{"compound": "4H-SiC", "space_group": "P6_3mc, No. 186", "system": "H_i-O_i pair, N↑ − N↓ equivalent to 1 μB at q = 0 and 0 μB at q = -1, higher-lying local minimum at q = 0", "method": "HISS", "remark": "one charge is never the lowest (negative U); such values missed their lab check", "vertical emission energy for radiative electron capture at charge state 0 [eV]": 1.92, "vertical optical ionization energy, electron to the conduction band, initial charge state -1 [eV]": 3.38, "vertical transition energy for radiative hole capture, initial charge state -1 [eV]": 0.30, "vertical optical ionization energy, hole to the valence band, initial charge state 0 [eV]": 1.76}
{"compound": "TiN(111), with a full layer of NH in the places of the next N", "system": "Al atom (bonded to 2 C and Cl, and to N of the surface) of intact adsorbed AlMe2Cl, coverage 1.08 per nm²", "method": "r²SCAN on r²SCAN+rVV10 geometries", "remark": "an idealized termination; a bond of the surface opens", "ground-state Bader charge of Al [e]": 2.33, "Bader charge on core-ionised Al, counting the hole's positive charge [e]": 2.43, "increase in the adsorbate's Bader electron population with the core hole (an overestimate of the charge transfer)": 0.41}